PBEsol run on diffusion of Sn along the fcc Rh Σ5 (310)[001] symmetric tilt GB (remark: the same calculation in r2SCAN missed its lab check; may depend on the cell's width) finished: Sn interstitial/interstitialcy migration energy, [1-30] direction = 1.05 eV